Calculated properties

Calculations on a (100) slab of rutile-type ruthenia (11.2 Å thick film) with DFT (PBEsol) yield a surface energy per unit area of 1.64 J m-2. Calculations on a (010) slab of Ti2SiGe (C2/m) (5.5 Å thick film) with PET-MAD-S 1.6 (machine-learned potential) yield a surface energy per unit area of 1.69 J m-2. With DFT (PBEsol), we obtain for the (100) surface of HfZrTi4N6 (C2/m) (13.8 Å film) a surface energy per unit area of 2.99 J m-2. With DFT (PBEsol), we obtain for a (11-20) slab of InGaAsSb (P3m1) (6.4 Å thick film) a surface energy per unit area of 0.38 J m-2. Calculations on a (010) slab of intermetallic TaW (Cmmm) (11.5 Å thick film) with EAM (force field) yield a surface energy per unit area of 2.26 J m-2. Calculations on a (101) slab of KNi2Se2 (potassium nickel selenide) (I4/mmm) (11.1 Å thick film) with r2SCAN meta-GGA yield a surface energy per unit area of 0.41 J m-2. With DFT (PBE), we obtain for a (010) slab of Al4As3F3 (Cm) (4.0 Å thick film) a surface energy per unit area of 0.35 J m-2. With DFT (PBEsol), we obtain for a (11-20) slab of MnVC2 (manganese vanadium carbide) (P-6m2) (8.0 Å thick film) (remark: doubtful) a surface energy per unit area of 3.36 J m-2.